DFT results

Crystal & Case & Theory & Remark & Result \\
\hline
bilayer of CdI$_2$-type ZnBr$_2$ on SnS$_2$ with parallel layers in AbC/BcA stacking & sites labeled bottom to top, uppercase for anions and lowercase for cations, strained to the same lattice parameter & HSE06 on r2SCAN+rVV10 geometries & not checked against measurements & VBM energy at 0.32 of the Γ→M path referenced to the vacuum level above -7.398 eV; layer 1 contribution to the VBM (layers counted from the bottom) 98 %; layer 2 contribution to the VBM (layers counted from the bottom) 2 %; E$_{CBM}$ at M w.r.t. the vacuum above the top surface -4.941 eV; fraction of the CBM probability density in layer 1 from the bottom 99 %; fraction of the CBM probability density in layer 2 from the bottom 1 % \\
polar α-In$_2$Se$_3$-type monolayer In$_2$Te$_3$ covered with a monolayer of HfSe$_2$ & cells: 2×2 on √3×√3, twist: 30°, polar layer: strained to match, dipole away from HfSe$_2$, sixfold side at the interface & r2SCAN+rVV10 & not checked against measurements & valence band maximum relative to the vacuum above (at 0.43 of the way from Γ to K in the supercell's folded zone) -5.868 eV; layer 1 contribution to the VBM (layers counted from the bottom) 100 %; layer 2 contribution to the VBM (layers counted from the bottom) 0.00 %; conduction-band minimum (CBM) at Γ in the folded zone, measured from the upper vacuum level -4.992 eV; fraction of the CBM probability density in layer 1 from the bottom 1 %; fraction of the CBM probability density in layer 2 from the bottom 99 % \\
a bilayer of PtSSe (Se-Pt-S from the bottom) on GaS in AbbA CbA stacking & sites lettered from the bottom, anions in capitals, strained to a common lattice & optB86b-vdW & not checked against measurements & vacuum-aligned VBM (upper-side vacuum) -6.498 eV; energy of the conduction band bottom with the top-side vacuum level set to zero -4.961 eV \\
monolayer of HfOCl$_2$ isostructural with NbOI$_2$ & after relaxation of an initially polar structure & r²SCAN & not checked against measurements; it has no polar well & vacuum-aligned VBM (upper-side vacuum) -7.395 eV; energy of the conduction band bottom with the top-side vacuum level set to zero -4.357 eV \\
ZrSSe (S-Zr-Se from the top) on PtSe$_2$ in the AbC BcA stacking & sites labeled bottom to top, uppercase for anions and lowercase for cations, strained to the same lattice parameter & r2SCAN+rVV10 & not checked against measurements & highest valence-band energy minus the top-side vacuum energy, at 0.21 of the way from the Γ point to the K point -5.892 eV; layer 1 contribution to the VBM (layers counted from the bottom) 84 %; layer 2 contribution to the VBM (layers counted from the bottom) 16 %; E$_{CBM}$ at M w.r.t. the vacuum above the top surface -5.175 eV; fraction of the CBM probability density in layer 1 from the bottom 1 %; fraction of the CBM probability density in layer 2 from the bottom 99 % \\
a bilayer of PtSSe (S-Pt-Se from the bottom) on PtSe2 in AbC AcB stacking & sites lettered from the bottom, anions in capitals, strained to a common lattice & rev-vdW-DF2 with spin-orbit coupling & not checked against measurements & highest valence-band energy minus the top-side vacuum energy, at 0.24 of the way from the Γ point to the K point -4.851 eV; layer 1 contribution to the VBM (layers counted from the bottom) 69 %; layer 2 contribution to the VBM (layers counted from the bottom) 31 %; conduction band minimum (CBM) relative to the top-side vacuum level, at 0.50 of the way from Γ to M -4.470 eV; fraction of the CBM probability density in layer 1 from the bottom 26 %; fraction of the CBM probability density in layer 2 from the bottom 74 % \\
parallel-stacked bilayer ZnI$_2$ of CdI$_2$ type with AbC–AbC layer sequence & stacking order: bottom → top, anions: uppercase & HSE06 on r2SCAN+rVV10 geometries & not checked against measurements & VBM energy at 0.22 of the Γ→M path referenced to the vacuum level above -6.657 eV; layer 1 contribution to the VBM (layers counted from the bottom) 50 %; layer 2 contribution to the VBM (layers counted from the bottom) 50 %; E$_{CBM}$ at M w.r.t. the vacuum above the top surface -3.747 eV; fraction of the CBM probability density in layer 1 from the bottom 50 %; fraction of the CBM probability density in layer 2 from the bottom 50 % \\
an antiparallel bilayer of CdCl2 on ZrSe2 in AbC AcB stacking & sites lettered from the bottom, anions in capitals, strained to a common lattice & optB86b-vdW & not checked against measurements & vacuum-aligned VBM (upper-side vacuum) -5.684 eV; energy of the conduction band bottom with the top-side vacuum level set to zero -5.218 eV \\